{"formula": "CdI", "sg": "P-3m1", "case": "compare: mixture", "xc": "PBEsol against the same mixture relaxed again", "ΔE vs. competing-phase mixture (PBEsol) [meV per atom]": 55}
{"formula": "CaCoI4SbSc2", "sg": "R3m", "case": "compare: mixture", "xc": "PBEsol against the same mixture relaxed again", "ΔE vs. competing-phase mixture (PBEsol) [meV per atom]": -19}
{"formula": "Br3LuTb", "sg": "C2/m", "case": "compare: mixture", "xc": "PBEsol against the same mixture relaxed again", "ΔE vs. competing-phase mixture (PBEsol) [meV per atom]": 45}
{"formula": "Si2Y3", "sg": "R-3", "case": "compare: mixture", "xc": "PBEsol against the same mixture relaxed again", "ΔE vs. competing-phase mixture (PBEsol) [meV per atom]": 65}
{"formula": "O3TeTh2", "sg": "P4/nmm", "case": "compare: mixture", "xc": "PBEsol against the same mixture relaxed again", "ΔE vs. competing-phase mixture (PBEsol) [meV per atom]": 13}
{"formula": "potassium manganate(VII)", "sg": "Pnma", "case": "compare: mixture", "xc": "PBEsol against the same mixture relaxed again", "ΔE vs. competing-phase mixture (PBEsol) [meV per atom]": -194}
{"formula": "CsNi2Te3", "sg": "R-3m", "case": "compare: mixture", "xc": "PBEsol against the same mixture relaxed again", "ΔE vs. competing-phase mixture (PBEsol) [meV per atom]": 46}
{"formula": "BeSiP2", "sg": "I-42d", "case": "compare: mixture", "xc": "PBEsol against the same mixture", "ΔE vs. competing-phase mixture (PBEsol) [meV per atom]": -134}
{"formula": "Ge6NiSc2", "sg": "Cmmm", "case": "compare: mixture", "xc": "PBEsol against the same mixture relaxed again", "ΔE vs. competing-phase mixture (PBEsol) [meV per atom]": -23}
{"formula": "CaS2Sc", "sg": "R-3m", "case": "compare: mixture", "xc": "PBEsol against the same mixture relaxed again", "ΔE vs. competing-phase mixture (PBEsol) [meV per atom]": 40}
{"formula": "Ge24O72PbSi11", "sg": "P2", "case": "compare: mixture", "xc": "PBEsol against the same mixture relaxed again", "ΔE vs. competing-phase mixture (PBEsol) [meV per atom]": 96}
{"formula": "Ni23Y6", "sg": "Fm-3m", "case": "compare: mixture", "xc": "PBEsol against the same mixture relaxed again", "ΔE vs. competing-phase mixture (PBEsol) [meV per atom]": 46}